Computed values

r²SCAN gives TaN [P63/mmc] (-4.5% biaxial strain in the (0001) plane, other dimensions held) a lowest optical phonon frequency at Γ (imaginary shown as negative) of 162.5 1/cm.

GGA-PBEsol predicts that PbZnSSe [R3m] has a cell volume per atom of 21.8 Å³/atom.